Calculated properties

A suspended (112)-oriented film, 0.68 nm in thickness, of niobium monoarsenide in I4₁md (thickness: 6 atomic layers, non-equivalent faces, top termination: Nb, top-side adsorbate: O (ordered, 3.2 atoms/nm²), T = 300 K, J ∥ [11̄0]) was studied in RPBE on rescaled r²SCAN geometries (remark: not checked against measurements; functionals differ widely on its moments; another spin state competes), where its ballistic-limit G/W equals 1.64 G₀/nm, its ballistic conductance per unit cross-sectional area equals 0.186 ×10¹⁵ S/m², its bulk-normalized ballistic conductance per area equals 3.08, its conductivity relative to bulk at the same constant relaxation time equals 0.844 and its majority-spin fraction of the ballistic conductance equals 48 %.
A suspended (100)-oriented film, 0.41 nm in thickness, of ditantalum silicide in I4/mcm (4-atomic-layer slab, Si termination on both surfaces, 300 K, current ∥ [001]) was studied in PBEsol on rescaled r²SCAN geometries (remark: not checked against measurements), where its ballistic-limit G/W equals 4.73 G₀/nm, its ballistic conductance per unit cross-sectional area equals 0.896 ×10¹⁵ S/m², its bulk-normalized ballistic conductance per area equals 1.79 and its conductivity relative to bulk at the same constant relaxation time equals 1.95.
A suspended (100)-oriented film, 1.03 nm in thickness, of osmium monosilicide in Pm3̄m (7-atomic-layer slab, Si termination on both surfaces, 300 K, current ∥ [011]) was studied in PBEsol + non-self-consistent spin-orbit coupling on rescaled r²SCAN geometries (remark: not checked against measurements; functionals differ widely on its moments), where its width-normalized ballistic conductance at ΔEF = -0.2 eV equals 9.47 G₀/nm, its width-normalized ballistic conductance at ΔEF = -0.1 eV equals 9.59 G₀/nm, its width-normalized ballistic conductance at ΔEF = +0.1 eV equals 10.8 G₀/nm and its width-normalized ballistic conductance at ΔEF = +0.2 eV equals 9.96 G₀/nm.
Within PBEsol + non-self-consistent spin-orbit coupling on rescaled r²SCAN geometries, a suspended (001)-oriented film, 1.14 nm in thickness, of tantalum monophosphide in I4₁md (non-symmetric slab, 8 layers of atoms, tantalum-terminated upper face decorated with ordered fluorine adatoms (9 nm⁻²), at 300 K, current parallel to the less resistive <100> axis in the film plane) (remark: not checked against measurements) is found to have a width-normalized ballistic conductance at ΔEF = -0.2 eV of 8.72 G₀/nm, a width-normalized ballistic conductance at ΔEF = -0.1 eV of 8.24 G₀/nm, a width-normalized ballistic conductance at ΔEF = +0.1 eV of 5.93 G₀/nm and a width-normalized ballistic conductance at ΔEF = +0.2 eV of 4.22 G₀/nm.
Within PBEsol on rescaled r²SCAN geometries, a suspended (0001)-oriented film, 1.16 nm in thickness, of titanium in P6₃/mmc (5-monolayer film, J ∥ [112̄0], 300 K) (remark: not checked against measurements; functionals differ widely on its moments) is found to have a width-normalized ballistic conductance at ΔEF = -0.2 eV of 14.9 G₀/nm, a width-normalized ballistic conductance at ΔEF = -0.1 eV of 14.5 G₀/nm, a width-normalized ballistic conductance at ΔEF = +0.1 eV of 15.8 G₀/nm and a width-normalized ballistic conductance at ΔEF = +0.2 eV of 15.5 G₀/nm.
Within r²SCAN, a suspended (110)-oriented film, 0.42 nm in thickness, of zirconium trialuminide in I4/mmm (3-atomic-layer D023 slab, both terminations Al, 300 K, in-plane current along [11̄0]) (remark: not checked against measurements; partly reconstructed from the ideal cut) is found to have a ballistic-limit G/W of 2.62 G₀/nm, a ballistic conductance per unit cross-sectional area of 0.479 ×10¹⁵ S/m², a bulk-normalized ballistic conductance per area of 1.11 and a conductivity relative to bulk at the same constant relaxation time of 0.840.
Within r²SCAN, a suspended (111)-oriented film, 3.11 nm in thickness, of iridium in Fm3̄m (14 atomic planes, ordered array of 7.8 N adatoms per nm² on the upper surface, at 300 K, current flow in the [12̄1] direction) (remark: not checked against measurements; the adsorbed layer is unstable against desorbing as molecules) is found to have a ballistic-limit G/W of 60.2 G₀/nm, a ballistic conductance per unit cross-sectional area of 1.50 ×10¹⁵ S/m², a bulk-normalized ballistic conductance per area of 0.753, a conductivity relative to bulk at the same constant relaxation time of 0.584 and a ballistic conductance normalised by that of the bare film for the same transport direction of 0.884.
Within r²SCAN, a free-standing 3.02 nm thick (0001) film of MoP in P-6m2 (19 atomic layers, both faces Mo-terminated, with 5.5 O atoms/nm² adsorbed in an ordered layer on the top face, 300 K, current along [11-20]) (remark: not checked against measurements) is found to have a width-normalized ballistic conductance at ΔEF = -0.2 eV of 19.6 G₀/nm, a width-normalized ballistic conductance at ΔEF = -0.1 eV of 21.2 G₀/nm, a width-normalized ballistic conductance at ΔEF = +0.1 eV of 19.8 G₀/nm and a width-normalized ballistic conductance at ΔEF = +0.2 eV of 19.3 G₀/nm.